crystal; symmetry; functional; result
AgIn3Ga2S4Se4; P-4; GGA-PBEsol; "polycrystalline shear modulus in the Voigt-Reuss-Hill approximation 16.71 GPa; polycrystalline Young's modulus (Hill) 43.11 GPa; highest Γ-point phonon frequency of the simulation cell 324.9 1/cm; mixing energy relative to AgIn5S4Se4 and AgGa5S4Se4 in the P-42m structure 0.843 meV per atom; Hill-averaged Poisson ratio 0.290; longitudinal wave velocity of the polycrystalline aggregate 3.376 km s⁻¹"
PdSn2; Fm-3m; revTPSS; "D(E) averaged from about 0.2 eV below to about 0.2 eV above E_F 0.389 states/eV per atom; Fermi velocity averaged over the Fermi surface 9.636 10⁵ m/s"
SbGa3P3As; R3m; r2SCAN+SOC; D(E) averaged from about 0.2 eV below to about 0.2 eV above E_F 0.320 states/eV per atom
CsLiWO4 (cesium lithium tungstate); I-4; HSE; E_form -2.29 eV per atom
TaTi2SiC4; P3m1; r²SCAN; E_form -0.25 eV per atom
KInO2; P6_3/mmc; r²SCAN; electron effective mass m* 0.33 m_0
Na2MnSnCl6; R3; GGA-PBEsol; θ_D^el 219.9 K
CaAu2In; Fm-3m; r2SCAN-L; cell volume per atom 21.8 Å³/atom